[DFT (r2SCAN)] Cs₂BiH (I4mm, #107): density = 3.91 g/cm³, energy above competing phases = 10 meV/atom, cohesive energy = 1.88 eV/atom
[DFT (r2SCAN)] SrHf₂CoP₄ (R3m, #160): density = 6.77 g/cm³, energy above competing phases = 89 meV/atom, cohesive energy = 5.20 eV/atom, states at Fermi level = 0.32 per eV per atom
[r2SCAN+U+rVV10] TiW₂O₇ (P2₁/c, #14): density = 7.77 g/cm³, energy above competing phases = 20 meV/atom
[DFT (r2SCAN)] Cr3S4 (I41/amd): density = 3.78 g/cm³, energy above competing phases = 21 meV/atom, cohesive energy = 4.18 eV/atom, states at Fermi level = 0.11 per eV per atom; vs experiment: Cr3S4 (brezinaite, C2/m): density = 4.11 g/cm³
[r2SCAN+U] AgCuFeCrO₄ (Pmm2, #25): density = 6.09 g/cm³, energy above competing phases = 30 meV/atom
[DFT (r2SCAN)] Li₂CdGe (F4̄3m, #216): density = 4.95 g/cm³, energy above competing phases = 8 meV/atom, cohesive energy = 2.35 eV/atom
[r2SCAN+U+rVV10] CuFeO(OH)₂F (P1, #1): density = 4.60 g/cm³, energy above competing phases = 23 meV/atom
[DFT (r2SCAN)] Zr2TiO6 (P-62m): density = 6.42 g/cm³, energy above competing phases = 209 meV/atom, cohesive energy = 7.07 eV/atom
[r2SCAN+rVV10] ZrSn₂Se₆ (C2/m, #12): density = 5.63 g/cm³, energy above competing phases = 43 meV/atom, cohesive energy = 4.01 eV/atom
[r2SCAN+rVV10] Ag3As2 (C2/m): density = 7.86 g/cm³, energy above competing phases = 144 meV/atom, cohesive energy = 2.98 eV/atom, states at Fermi level = 0.21 per eV per atom
[DFT (r2SCAN)] In₃C (P3̄m1, #164): density = 6.76 g/cm³, energy above competing phases = 377 meV/atom, cohesive energy = 3.33 eV/atom, states at Fermi level = 0.35 per eV per atom
[r2SCAN+rVV10] LaCu₃Sb₂ (C2/m, #12), no spin: density = 7.89 g/cm³, cohesive energy = 4.15 eV/atom, states at Fermi level = 0.076 per eV per atom
[r2SCAN+rVV10] Y₂ZrN₂S₂ (Cmce, #64): density = 4.88 g/cm³, energy above competing phases = 74 meV/atom, cohesive energy = 6.46 eV/atom
[DFT (r2SCAN)] Mn₅Pd₄Sn₃ (I4/mmm, #139): density = 8.94 g/cm³, energy above competing phases = 14 meV/atom, cohesive energy = 3.90 eV/atom, states at Fermi level = 0.42 per eV per atom
[r2SCAN+rVV10] TiRu2P3 (Pmn21): density = 6.71 g/cm³, energy above competing phases = 74 meV/atom, cohesive energy = 5.66 eV/atom, states at Fermi level = 0.50 per eV per atom
[DFT (r2SCAN)] NaCdAs (P4/nmm): density = 4.94 g/cm³, energy above competing phases = 24 meV/atom, cohesive energy = 2.16 eV/atom
[DFT (r2SCAN)] BaAl2O3(TeO3) (Pm): density = 4.62 g/cm³, energy above competing phases = 131 meV/atom, cohesive energy = 5.43 eV/atom
[DFT (r2SCAN)] Mn₃Co₂Ge₅ (P6/mmm, #191): density = 7.41 g/cm³, energy above competing phases = 107 meV/atom, cohesive energy = 3.92 eV/atom, states at Fermi level = 0.35 per eV per atom
[r2SCAN+rVV10] NiCu₂GeP₄ (P1, #1): density = 5.08 g/cm³, energy above competing phases = 55 meV/atom, states at Fermi level = 0.20 per eV per atom
[DFT (r2SCAN)] Sr₇Ta₄V₂O₂₁ (P1, #1): density = 6.76 g/cm³, energy above competing phases = 21 meV/atom, cohesive energy = 6.57 eV/atom
[r2SCAN+rVV10] NbCo₂ (I4/mmm, #139): density = 8.78 g/cm³, states at Fermi level = 0.527 per eV per atom
[DFT (r2SCAN)] KOsBeH₇ (P2₁, #4): density = 3.60 g/cm³, energy above competing phases = -65 meV/atom, cohesive energy = 3.16 eV/atom
[DFT (r2SCAN)] SrThN₂ (R3̄m, #166): density = 7.89 g/cm³, energy above competing phases = -177 meV/atom, cohesive energy = 5.86 eV/atom
[r2SCAN+rVV10] W₃RhP₂ (I4̄m2, #119), no spin: density = 13.62 g/cm³, cohesive energy = 6.74 eV/atom, states at Fermi level = 0.318 per eV per atom
[r2SCAN+rVV10] PtC (P2₁/m, #11): density = 14.17 g/cm³, energy above competing phases = 76 meV/atom, cohesive energy = 6.84 eV/atom, states at Fermi level = 0.84 per eV per atom
[DFT (r2SCAN)] YFeSi₂ (Cmcm, #63): density = 4.98 g/cm³, energy above competing phases = 27 meV/atom, cohesive energy = 5.13 eV/atom, states at Fermi level = 0.30 per eV per atom
[r2SCAN+rVV10] Si₂Se₃ (P1̄, #2): density = 3.36 g/cm³, energy above competing phases = 16 meV/atom, cohesive energy = 3.99 eV/atom
[DFT (r2SCAN)] DyFe₄Si₂ (Pnnm, #58): density = 7.41 g/cm³, energy above competing phases = 20 meV/atom, states at Fermi level = 0.42 per eV per atom
[r2SCAN+U] SrLa₂MnO₆ (C2/c, #15): density = 5.86 g/cm³
[DFT (r2SCAN)] PdGa₂O₅ (C2/m, #12): density = 5.94 g/cm³, energy above competing phases = 16 meV/atom, cohesive energy = 4.45 eV/atom
[r2SCAN+U] Cr₅Nb₂W₂O₁₈ (P4₂nm, #102): density = 6.34 g/cm³, energy above competing phases = 10 meV/atom
[DFT (r2SCAN)] Cu₂WO₆ (P4₂/mnm, #136): density = 7.36 g/cm³, energy above competing phases = 109 meV/atom, cohesive energy = 4.91 eV/atom